Calculated properties

crystal & symmetry & method & B$_{0}$ [GPa] \\
\hline
cubic Zn$_{2}$Si & Fm$\bar{3}$m, No. 225 & PET-MAD-S 1.6 (machine-learned potential) & 73 \\